First-principles data

When tetragonal NPtRhSr2 (P4/mmm) is calculated with revTPSS (remark: doubtful: it includes the strain energy of another functional's geometry), the formation energy from the elements is -0.46 eV per atom.
We ran PET-OMat-S (machine-learned potential) on monoclinic CrRh5 (Cm) and found that its formation energy from the elements is -0.07 eV per atom.
We ran r2SCAN+rVV10+SOC on Zr4Sn2CN (P-3m1) (remark: doubtful: it includes the strain energy of another functional's geometry) and found that its formation energy from the elements is -1.12 eV per atom.
We ran r2SCAN+rVV10 on LaRhNiSnSb (P4/nmm) (remark: doubtful: it includes the strain energy of another functional's geometry) and found that its formation energy from the elements is -0.83 eV per atom.